Calculated properties

r2SCAN+rVV10 predicts that one NO molecule in organosilicate glass (SiCOH) with two methyl groups to three Si (modelled as Si27C18O45H54) (at one cell's bottleneck, centred 1.58 Å from the nearest atom of the undisturbed glass, closest contact O to H 2.47 Å) (remark: not checked against measurements; the glass is a bond-switching model; the search can miss sites where the gas takes an electron or reacts) has an activation energy of permeability (peak of the lowest-barrier path across the glass, gas-phase reference) of 0.08 eV, a percolation barrier for diffusion through the glass, measured from the deepest site of 0.41 eV and a ZPE correction to the permeation barrier of 0.03 eV. PBE0-D3(BJ) on r2SCAN+rVV10 geometries predicts that one CH4 molecule in normal-density amorphous SiO2 generated by bond switching (at one cell's bottleneck, in a ring of 7 Si and 7 O atoms, centred 2.22 Å from the nearest atom of the undisturbed glass, closest contact H to O 2.11 Å) (remark: not checked against measurements; the glass is a bond-switching model) has an activation energy of permeability (peak of the lowest-barrier path across the glass, gas-phase reference) of 1.70 eV and a percolation barrier for diffusion through the glass, measured from the deepest site of 2.06 eV.